Computed values

Task: estimate the r2SCAN result for the (110) surface of V2MoCr (space group Fm-3m) (10.5 Å film).
Answer: surface energy γ 3.0 J m-2

Task: estimate the r2SCAN result for a (10$\bar{1}$0)-oriented surface of Ga$_{3}$CoZr$_{2}$ (space group P6$_{3}$/mmc, hexagonal) (13.5 Å thin film).
Answer: vacuum work function 3.7 eV

Task: estimate the HSE06 result for a (100)-oriented surface of MnSc$_{2}$Ge$_{2}$ (space group P4/mbm, tetragonal) (9.8 Å thin film) (remark: not the ground state).
Answer: DOS near E$_{F}$ (about ±0.2 eV) 0.366 states/eV per atom, spin polarisation near the Fermi level 14.79 % and maximum site-projected spin moment 4.427 μB

Q: What does r2SCAN give for beryllium at the germanium position in Hf$_{2}$Ge (space group I4/mcm, tetragonal) (Be doping level: 12.5%)?
A: The length of lattice vector a is 6.598 Å, the lattice constant c is 5.245 Å, the average distance from the dopant site to its 10 nearest neighbors is 2.732 Å and the volume change per atom is -0.869 %.

Q: What does PET-OMAD-S (machine-learned potential) give for Rh$_{3}$BaGe$_{2}$ (space group P6/mmm, hexagonal)?
A: The Hill shear modulus is 66.04 GPa, the aggregate Young's modulus Y (VRH) is 169.9 GPa, the c$_{11}$ is 200.1 GPa, the c$_{12}$ is 63.36 GPa, the c$_{13}$ is 112.8 GPa and the c$_{33}$ is 242.9 GPa.

Q: What does r2SCAN give for a neutral nickel antisite on the copper site in Al$_{2}$CuNi$_{3}$ (space group P4/mmm, tetragonal) (24 atoms per supercell, pure elements as reference)?
A: The E$_{f}$ is 0.2 eV.

Task: estimate the r2SCAN result for In$_{3}$Sc$_{2}$Ca (space group P4/mmm, tetragonal).
Answer: DOS near E$_{F}$ (about ±0.4 eV) 0.631 states/eV per atom

Q: What does BEEF-vdW give for aluminum at the germanium position in Ga$_{4}$Cu$_{3}$Sr$_{2}$Ge (space group P$\bar{4}$m2, tetragonal) (1 of 4 replaced) (remark: doubtful: it includes the strain energy of another functional's geometry)?
A: The substitution energy is -0.2 eV.